Calculated properties

Bi1 S1 Sc2 [R3̄m, no. 166], Se_S defect, 1-in-7 replacement by HSE06 → substitution energy E_sub 0.35 eV
As1 Cu3 S4 [P4̄3m, no. 215], Ta_As defect, 1-in-4 replacement by HSE06 (remark: doubtful: it includes the strain energy of another functional's geometry) → substitution energy E_sub -3.27 eV
Al3 Pt2 [P3̄m1, no. 164], Si_Pt defect, 1-in-18 replacement by HSE06 (remark: doubtful: it includes the strain energy of another functional's geometry) → substitution energy E_sub 3.56 eV
S2 Ti1 [I4₁/amd, no. 141], In_Ti defect, 1-in-8 replacement by HSE06 → substitution energy E_sub 4.02 eV
Cu1 In4 Ir1 [Fmmm, no. 69], Fe_Cu defect, 1-in-4 replacement by r2SCAN (remark: doubtful: it includes the strain energy of another functional's geometry) → substitution energy E_sub 0.32 eV
wolframite-type MgWO4 [P2/c], Au substituting for Mg, 1 in 4 by r²SCAN+rVV10 → substitution energy E_sub 8.19 eV
Al3 Ga2 N6 Sc1 [P3m1, no. 156], P_N defect (site 4 of 6), 1-in-18 replacement by r²SCAN+rVV10 → substitution energy E_sub 3.03 eV
scheelite-type ZrGeO₄, Te_Ge defect, 1-in-4 replacement by r²SCAN+rVV10 → substitution energy E_sub 4.28 eV